Q: What does rev-vdW-DF2 give for the reaction Si2H6* → SiH3SiH2* + H* on Si-terminated IrSi(011) (axes b < a < c) precovered with 8.9 Cl per nm² (1.57 nm² cell)?
A: The length of the breaking Si-H bond in the transition state is 1.63 Å, the modulus of the imaginary harmonic frequency of the transition structure on a rigid slab is 72 cm^-1, the Bader charge on the adsorbate in the transition state (net) is 0.16 e and the zero-point vibrational energy correction to the forward reaction barrier is 0.01 eV.

Q: What does r2SCAN+rVV10 give for polar orthorhombic Hf0.5Zr0.5O2 (space group Pca2_1) with 3.12% of the cations replaced by Sc and 1.56% of the anions replaced by H (zero pressure, single Zr16Hf15ScO63H SQS realization, uniform (no nucleation or domain walls) switching via Pbcm with through-plane O displacement past the cations) (remark: this method missed its lab check; real films switch at far lower fields)?
A: The Ec (intrinsic, max. path slope, forward) is 15.2 MV/cm and the Ec,int from the path's maximum slope, backward direction is 15.1 MV/cm.

Q: What does DFT-HSE06 give for a substitutional fluorine impurity at the carbon site in beta-SiC (charge state +2, 1 unpaired electron) (remark: from a small supercell, whose images affect the defect strongly; rough, as an atom is too loosely held to be harmonic)?
A: The F–Si stretching force constant for the nearest Si atom is 1.3 eV/Å² and the F–Si stretching force constant for the 2nd to 4th nearest Si atoms is -1.7 eV/Å².

Task: estimate the r2SCAN ΔSCF on r2SCAN+rVV10 geometries result for a C atom (bonded to N and 3 C; one of 2 alike) of intact adsorbed W(NtBu)2(NMe2)2 on adsorbate-free cubic-phase TaN(100) with structural distortion (surface coverage 0.65 nm⁻²) (remark: its lab check passed, but had no case like this; the thin slab distorts; the surface is metastable, as it has a lower form; the slab is probably too thin, so it may be 0.4 eV off; at best metastable, as a reacted form is lower; a bond of the surface opens; the hole is probably overscreened in this small cell; a charge-transfer final state, so the main line may lie higher).
Answer: C 1s binding energy (referenced to the Fermi level, calibrated to one measured line) 286.81 eV

Task: estimate the HSE06 ΔSCF on r2SCAN geometries result for Sc on Ga's site next to Zn on Ga's site in wurtzite GaN (P63mc) (charge -1, atom: Sc with 4 N at 2.03 to 2.07 Å, part of the defect) (remark: such values missed their lab check, which had only other elements).
Answer: Sc 2p core-level shift with respect to Sc_Ga in the 0 charge state -0.55 eV

Q: What does r2SCAN+rVV10 give for HfCp2Cl2 adsorbed on bare Ru(0001) (molecular adsorption, coverage 0.99 nm⁻²) (remark: partly dissociated, with a bond stretched by over 18%)?
A: The shortest adsorbate–surface Hf–Ru distance is 2.58 Å, the shortest adsorbate–surface C–Ru distance is 2.16 Å, the largest change in hafnium-carbon bond length on adsorption is 2.510 Å, the largest change in hafnium-chlorine bond length on adsorption is 0.170 Å and the maximum change in C–C bond length upon adsorption is 0.097 Å.

Q: What does r2SCAN+rVV10 give for a gain peak (mostly the C-H stretch of CH2 bonded to C and N) in the infrared difference spectrum (after less before, reacting groups only, field normal to the surface, 20 cm-1 line width) of the step Si-H* + Hf(NEt2)4 → Si-Hf(NEt2)3* + HNEt2 on Si(100)-(2×1), with one H on each dimer atom (1.2 nm² cell) (remark: not checked against measurements; the product may have lower forms)?
A: The increase in infrared intensity per cell (equivalent single line of the same height) is 44 km/mol.

Task: estimate the DFT-r2SCAN result for Ar at the coincidence-type interphase boundary between (111)-oriented Cu and (0001)-oriented, Ta-terminated trigonal Ta2N (substitution at the most open Cu site, coverage one solute per 0.72 nm², 13 and 9 surface cells matched, relative rotation 13.9°, Ta2N strained -1.2% and -1.2%) (remark: not checked against measurements; an idealized interface, with no sites tried inside the Ta2N).
Answer: E_seg relative to a substitutional site in bulk Cu (negative if bound) 0.42 eV

Task: estimate the transition-state theory on r2SCAN+rVV10 result for the etch step (*O)3Si(OSi(CH3)3) + HF(g) + HF(g) → (*O)2SiF(OSi(CH3)3) + *OH + HF(g) (HF breaking the Si-O back bond, with a second HF as the proton's relay) on TMS-functionalized amorphous SiO2 with 2.1 O-TMS groups/nm² and 2.1 OH groups/nm² (Si site with initial Si-O bond lengths of 1.60, 1.60, 1.66 and 1.66 Å, cleavage of the 1.66 Å bond, 1.45 nm² surface cell) (remark: this method missed its lab check on barriers; one patch of a glass that a learned potential made; one site of one small amorphous model; the reference surface relaxed to a lower form).
Answer: base-10 logarithm of the first-order rate constant in s⁻¹ for reaction of the adsorbed reactant at 25 °C -1.1, base-10 logarithm of the first-order rate constant in s⁻¹ for reaction of the adsorbed reactant at 250 °C 4.0 and base-10 logarithm of the first-order rate constant in s⁻¹ for reaction of the adsorbed reactant at 600 °C 6.7

Task: estimate the r2SCAN+rVV10 result for vacancy-compensated Gd-doped Pca2₁ Hf0.5Zr0.5O2, Gd on 12.5% of cation sites and vacancies on 3.12% of O sites (film constrained in plane to the (001) net of the polar phase, biaxially strained by 0%, own lowest-energy orientation, alloy modeled by one Hf14Zr14Gd4O62 SQS) (remark: not checked against measurements).
Answer: energy relative to the polar o-phase (Pca2_1) film 0.0 meV per formula unit

Task: estimate the HSE06 on r2SCAN+rVV10 geometries result for antipolar orthorhombic (Pbca) Hf0.5Zr0.5O2 with Ba on 3.12% of the cation sites and Ta on 6.25% of the cation sites (stress-free, one quasi-random Zr15Hf14Ta2BaO64 cell) (remark: not checked against measurements).
Answer: relative energy with respect to the ferroelectric Pca2_1 phase -11.2 meV per formula unit

Q: What does DFT-PBEsol give for the band of the antisymmetric N-H stretch of weakly hydrogen-bonded NH2 bonded to Si (one mode per cell) at the reacting site after the step N-H* + RuCp2 → N-Ru(C5H5)* + CpH on β-phase Si3N4 (0001) surface with areal densities of 6.0 NH2/nm² and 6.0 NH/nm² (A_cell = 1.5 nm²) (remark: such values missed their lab check in r2SCAN+rVV10; the product may have lower forms)?
A: The vibrational frequency in the harmonic approximation is 3474 cm^-1.

Q: What does DD-PBE0 on r2SCAN geometries give for a single interstitial Au atom in a-SiO2 (mean of per-cell minimum-energy sites) (remark: not checked against measurements; a learned potential made the glass; charge or spin leaves the guest in some cells; an electronic state is unsure; this method may prefer other sites)?
A: The (3+/2+) charge transition level above the VBM is 0.45 eV.

Q: What does LAK on r2SCAN geometries give for a Zn atom (neighbours O at 1.95, 1.98 and 2.08 Å; H at 1.76 Å; nearest metal Zn at 2.82 Å; 1.76 Å from the defect) at an O vacancy holding one H (charge 0; as H on metal; the missing O was bonded to 1 Ga and 3 Zn; nearest metals Zn at 1.8 Å, Zn at 2.0 Å, Ga at 2.2 Å, Zn at 2.5 Å and Zn at 3.2 Å) in a-In–Ga–Zn–O with cation ratio In:Ga:Zn = 1:3:6 (remark: not checked against measurements; a learned potential made the glass; the isotropic part lacks core polarization; this form is never the stable one in HSE06)?
A: The ⁶⁷Zn isotropic hyperfine parameter A_iso is 20.5 MHz, the principal value of A(⁶⁷Zn) with the smallest magnitude is 18.5 MHz, the principal ⁶⁷Zn HFCC (middle in magnitude) is 19.1 MHz and the largest-magnitude principal component of the zinc-67 hyperfine interaction is 24.0 MHz.

Q: What does LAK on r2SCAN geometries give for an H atom (of a hydroxyl; nearest O at 0.994 and 1.66 Å; its O has Ga at 1.86 Å (which has 5 O), Ga at 1.93 Å (5 O)) at interstitial H (charge -1; as a hydroxyl; nearest metals Ga at 2.4 Å, Ga at 2.4 Å, Ga at 2.7 Å, Zn at 2.8 Å and Ga at 3.1 Å) in amorphous Ga-Zn oxide (Ga:Zn = 2:1) (remark: such values missed their lab check, which had only other elements; a learned potential made the glass; metals trap two of the electrons; includes a lasting rearrangement of the glass)?
A: The ²H NMR quadrupolar coupling parameter C_Q is 0.201 MHz and the asymmetry ηQ of the quadrupole coupling tensor is 0.11.

Task: estimate the result of a mean-field microkinetic model on r2SCAN+rVV10//rev-vdW-DF2 (worse than guessing on published processes) for thermal ALD of MoSi2 by sequential MoO2Br2 and then SiH3N(CH3)2 exposures on Mo/Si-terminated tetragonal-phase MoSi2(110) (doses: 10 Pa for 2 s then 100 Pa for 10 s, with 5 s purges) (remark: this model missed its lab check; some by-products' volatility is assumed; no growth of MoSi2, with solid SiO2 favoured; that may be false, as this functional puts deposition too far uphill; not yet steady).
Answer: net areal density of Mo atoms added per cycle at 200 °C 0.013 atoms/nm² and net areal density of Si atoms added per cycle at 200 °C 0.027 atoms/nm²